Calculated properties

Ba2SeTe (R-3m)
functional: r2SCANh
calculated minimum direct band gap: 2.787 eV

orthorhombic Zr2AuB2 (Cmmm)
functional: HSE06
calculated energy band gap: 0.00 eV

triclinic ZnPbSn2P3Sb (P1), -1% biaxial strain in the (100) plane
functional: r2SCAN
E_strain: 0.791 meV/atom
average in-plane stress (σ_xx + σ_yy)/2 (tensile > 0): -0.464 GPa

orthorhombic InAlPAs (Pmm2), +1.5% uniaxial strain along [001]
functional: HSE06
remark: without LO-TO splitting
highest Γ-point phonon frequency: 418 cm^-1